NbAlO4 (I4_1md)
functional: r2SCAN
hole conductivity effective mass (directional harmonic mean): 1.727 m_e
G_VRH: 120.3 GPa
Young's modulus (Voigt–Reuss–Hill average): 307.3 GPa
energy relative to the C2/m phase: 58.70 meV/atom
ν_VRH: 0.277

Nb4B2SnP (P-6m2)
functional: rSCAN
calculated energy band gap: 0.00 eV

ZnIn3BiTe4 (P1)
functional: HSE06
cell volume per atom: 35.6 A^3/atom

B4As3P (P-43m)
functional: AM05
optical anisotropy Δn (ne − no): 0.000

Mo5Ta2Ti (I4/mmm)
functional: r2SCAN+SOC
remark: doubtful: the average over energy may be far from the value at the Fermi level itself, and can even change the other way
electronic density of states near the Fermi level (within about 0.2 eV): 0.756 states/eV per atom

Cu10RhPt (C2/m)
functional: optB88-vdW
electronic density of states near the Fermi level (within about 0.4 eV): 0.419 states/eV per atom

CoBa2O3 (Immm)
functional: LDA
net magnetic moment μ: 0.26 μB/atom

altaite (PbTe), +0.75% [110] uniaxial strain
functional: PBEsol
frequency of the lowest Γ-point optical mode (negative values denote imaginary frequencies): 40.47 1/cm

Cu5Co (P2/m)
functional: PET-OMat-S (machine-learned potential)
maximum zone-centre phonon frequency ω_max of the modelled cell: 263.2 1/cm

Cd2MgSe3 (P6_3mc)
functional: PET-MAD-S 1.6 (machine-learned potential)
enthalpy of formation: -1.00 eV atom⁻¹

Pd2ZrSr (P4/mmm), -0.5% (001) biaxial strain
functional: rMS-RPBEl
cell volume per atom: 22.3 A^3/atom

Zr5C2N3 (P-6m2)
functional: optB86b-vdW
cell volume per atom: 12.7 A^3/atom

IrPS (P213), +2.4% uniaxial strain along [001]
functional: HSE06
calculated density: 9.298 g/cm^3
average nearest-neighbor distance: 2.227 Å
shortest center-to-vertex distance in the P coordination polyhedron: 2.171 Å
longest center-to-vertex distance in the P coordination polyhedron: 2.369 Å
average lateral strain: -0.323 %
measured: unstrained IrPS (pyrite type): density = 9.4 g/cm³ (298 K, X-ray density)

ScMnPt2 (I4/mmm)
functional: HSE06
electronic density of states near the Fermi level (within about 0.2 eV): 0.237 states/eV per atom
spin polarisation of the electronic states near the Fermi level: -2.61 %
largest on-site spin moment: 4.439 μ_B

Ta2BaAs2O11 (R-3m), +2.4% (11-20) biaxial strain
functional: PBEsol
remark: without LO-TO splitting
highest optical phonon frequency at Γ: 1026 1/cm

InGa3As2Sb2 (R3m)
functional: PET-OMat-S (machine-learned potential)
G_VRH: 18.81 GPa
Young's modulus (Voigt–Reuss–Hill average): 49.67 GPa
C11: 79.14 GPa
C12: 27.61 GPa
C13: 27.07 GPa
C33: 94.46 GPa

Y3MgN (Pm-3m)
functional: PET-MAD-S 1.6 (machine-learned potential)
frequency of the lowest Γ-point optical mode (negative values denote imaginary frequencies): 132.0 1/cm

C15 Cr2Nb
functional: TASK
electronic density of states near the Fermi level (within about 0.2 eV): 0.942 states/eV per atom

NbZnF6 (P312), under an applied pressure of 15 GPa
functional: LDA
cell volume per atom: 10.3 A^3/atom

Ba3Sc4O9 (R-3)
functional: r2SCAN
low-frequency dielectric constant: 25.5

ZnCd3Se4 (R3m)
functional: OFR2
enthalpy of formation: -0.67 eV atom⁻¹

Zn2PtY3 (P-3m1)
functional: PBEsol
cell volume per atom: 21.3 A^3/atom

AlVO4 (F-43m), at 3 GPa
functional: HSE06
a: 7.861 Å
calculated density: 1.941 g/cm^3
average nearest-neighbor distance: 1.686 Å
shortest center-to-vertex distance in the O coordination polyhedron: 1.678 Å
longest center-to-vertex distance in the O coordination polyhedron: 1.726 Å
ΔV/V0: -2.604 %

HfLaNO2 (I2_12_12_1)
functional: PBEsol
mean high-frequency relative permittivity: 6.436
long-wavelength refractive index n∞ averaged over polarisation directions: 2.537

AlYScMg (F-43m)
functional: PBEsol
enthalpy of formation: -0.29 eV atom⁻¹

Cu3TaSe4 (P-43m)
functional: HSE12s
calculated smallest valence-to-conduction band gap at the same k-point: 1.860 eV

CdZnCuMgSe4 (I-4)
functional: AM05
remark: doubtful: it includes the strain energy of another functional's geometry
enthalpy of formation: -0.57 eV atom⁻¹

BeCN2 (I-42d), under an applied pressure of 12 GPa
functional: PET-OMat-S (machine-learned potential)
cell volume per atom: 8.5 A^3/atom

Zr3MgN (Pmmm), -3.6% [100] uniaxial strain
functional: PBEsol
frequency of the lowest Γ-point optical mode (negative values denote imaginary frequencies): 121.8 1/cm

Ir2LaBaGe6 (Amm2), at the lattice parameters of BaSrIr2Ge6
functional: MACE-MPA-0 (machine-learned potential)
frequency of the lowest Γ-point optical mode (negative values denote imaginary frequencies): 63.91 1/cm

TaAlPb2O6 (Fm-3m), under an applied pressure of 6 GPa
functional: SevenNet-0 (machine-learned potential)
cell volume per atom: 12.0 A^3/atom

SbTe3 (P4/mmm)
functional: r2SCAN
cell volume per atom: 31.8 A^3/atom